Calculations on a substitutional Cr impurity at the Al site in 2H-aluminum nitride (charge +2, spin 1/2, about Cs symmetry, nucleus: Al with 4 N at 1.87 to 1.97 Å, 3.12 Å from the atom with the most spin, mean of 2 alike) with r2SCAN on HSE06 geometries yield an e²qQ/h of ²⁷Al of 7.85 MHz and an integrated spin magnetization in the atom's Voronoi volume of 0.005 electrons.

Calculations on a substitutional N impurity at the O site neighboring a substitutional Ga impurity at the Al site in α-alumina (R3̄c) (charge +2, spin 1/2, about C1 symmetry, nucleus: Al with 5 O at 1.84 to 1.96 Å and 1 N at 2.10 Å, 2.1 Å from the atom with the most spin) with r2SCAN on HSE06 geometries yield an e²qQ/h of ²⁷Al of 4.32 MHz and an integrated spin magnetization in the atom's Voronoi volume of 0.002 electrons.